Sb impurity at the bcc-Mo Σ19(116)[1-10] STGB, one solute per 0.61 nm² of boundary area | DFT-PBEsol (remark: only its sign in r2SCAN was checked against measurements) | free-surface minus interface segregation energy per solute atom (Rice-Wang, negative = embrittling), with the solute at its as-cleaved surface site: -1.31 eV